Simulation summary

Q: What does r2SCAN meta-GGA give for Li2O6SiW (R-3) (R-3 ordering, 0% unlike pairs)?
A: The formation enthalpy is -2.29 eV per atom.

Q: What does GAM give for BaVBr6 (R-3) (remark: doubtful: it relaxed to a cell whose proportions differ from the given one's by over 8%)?
A: The formation enthalpy is -1.21 eV per atom.

Task: estimate the optB88-vdW result for CsKIn2O2 (Cm).
Answer: formation enthalpy -1.36 eV per atom

Task: estimate the HSE06 hybrid DFT result for B4SrTi (P6/mmm) (remark: doubtful: it includes the strain energy of another functional's geometry).
Answer: formation enthalpy -0.45 eV per atom

Q: What does GGA-PBEsol give for BC3Co2 (Fmmm)?
A: The formation enthalpy is 0.28 eV per atom.

Task: estimate the r²SCAN+D3(BJ) result for C2N2S (Cmce).
Answer: formation enthalpy 0.59 eV per atom

Q: What does rev-vdW-DF2 give for HfNbCSi (R3m) (remark: doubtful: it includes the strain energy of another functional's geometry)?
A: The formation enthalpy is -0.63 eV per atom.

Task: estimate the MACE-MPA-0 (machine-learned potential) result for UNi2Al3 (P6/mmm) (remark: not the ground state).
Answer: formation enthalpy -0.42 eV per atom

Task: estimate the r2SCAN meta-GGA result for AgCu7 (P-6m2).
Answer: formation enthalpy 0.07 eV per atom

Q: What does TPSS give for Pt2SeTe (P4/mmm) (remark: doubtful: it includes the strain energy of another functional's geometry)?
A: The formation enthalpy is 0.02 eV per atom.

Q: What does r2SCAN meta-GGA give for Co4PbU (F-43m)?
A: The formation enthalpy is 0.23 eV per atom.

Q: What does r2SCAN meta-GGA give for NiCuO6 (R-3) (remark: doubtful)?
A: The formation enthalpy is 0.26 eV per atom.